With PET-OMAD-S (machine-learned potential), we obtain for Hf<sub>2</sub>InC (hafnium indium carbide) (space group #160) a mean atomic volume of 17.3 Å3/atom.